Computed values

Formula; Space group; Case; Functional; Remark; Result
O3Sn2Sr; Ibca; -; DFT-HSE06; -; V/N 20.9 Å^3/atom
CuFO3S; Pbca; -; HSE06+D3; -; "calculated Eg (direct) 3.72 eV; crystallographic density Dx 3.10 g/cm³; energy relative to competing phases 121 meV/atom"
Ba3Cl2O5Sc2; I4/mmm; -; DFT-r2SCAN; -; "modulus of rigidity (G) 41 GPa; modulus of elasticity 104 GPa"
(001) C40Si39Ti surface; Pm; -; DFT-r2SCAN; may be polar; specific surface energy 3.98 J/m²
IrRe2O6; P42/mnm; -; DFT-r2SCAN; -; V/N 10.8 Å^3/atom
(21-30) Mo2NZn surface; P6_3/mmc; -; DFT-PBEsol; -; work function Φ 4.27 eV
BeSe2Zn; Pmn2_1; -; the study of doping limits (r2SCAN, against HSE06's band edges); -; E_CBM − E_pin for n-type doping 0.83 eV
Ca2O6Sr; C2/c; -; DFT-r2SCAN; -; magnetic moment 0.00 μB/atom
Mg15S16Zn; Im-3m; -; DFT-r2SCAN; -; r2SCAN high-frequency relative permittivity 5.07
Al2As2TeZn; Cmc2_1; -; derived from a search for surface states (r2SCAN); -; semilocal Eg(surface)/Eg(bulk) 95 %
(001) CuNiZn2 surface; Pmmn; -; the study of adsorption in HSE06 (starting from r2SCAN's structures); -; "HSE06 ΔE_ads(H) -0.32 eV; HSE06 adsorption energy of CH3 1.13 eV; HSE06 adsorption energy difference E_ads(H) − E_ads(CH3) -1.44 eV"
O8RbV3; P2_1/m; -; DFT-r2SCAN; -; calculated E_gap 2.31 eV
(0001) hexagonal GaMnPt surface; P6_3/mmc; -; DFT-r2SCAN; -; specific surface energy 1.25 J/m²
CaP2Zn2; P-3m1; -; DFT-r2SCAN; -; incompressibility 74 GPa
Ba3SrC6; P-1; N on C's site; a hydrogen-like model (on r2SCAN+rVV10's band mass); a hydrogen-like estimate; "deepest defect transition level, from the nearer of the VBM and CBM 0.02 eV; dopant donor level below the CBM 0.02 eV"
Ge4K8O17Zn4; P2_1; -; DFT-r2SCAN; -; magnetic moment 0.00 μB/atom
MgO2Zn; I4_1/amd; -; r2SCAN+rVV10; -; formation energy -2.31 eV/atom
15R-CSi; R3m; -; the Wannier-Mott model (on r2SCAN's masses and permittivity); by the Wannier-Mott model; calculated binding energy of the exciton associated with the optical gap 0.08 eV
Cu8S6Sn; Pmn2_1; -; DFT-r2SCAN; -; formation energy -0.20 eV/atom
LiFeTiO4; Pnma; -; r2SCAN+U; -; V/N 10.8 Å^3/atom
triclinic CuO4W; -; start: r²SCAN; spin-polarised G₀W₀@r2SCAN (with r2SCAN+U's spin-orbit coupling added); -; "Eg (r²SCAN+G₀W₀+SOC) 2.27 eV; CBM spin splitting (G0W0+SOC, r²SCAN starting point) 0.00 eV; position of the lowest empty d state relative to the CBM from r²SCAN-based G₀W₀ with spin-orbit coupling 0.00 eV"
CuGeZr; Pnma; -; DFT-r2SCAN; -; "crystallographic density Dx 7.81 g/cm³; energy relative to competing phases 5 meV/atom; cohesive energy per atom 5.13 eV/atom; N(EF) 0.40 per eV per atom"
columbite-type Nb2NiO6; -; -; r2SCAN+U+rVV10; -; formation energy -2.63 eV/atom
Mg15O48RuTi16; R3; -; DFT-r2SCAN; -; incompressibility 179 GPa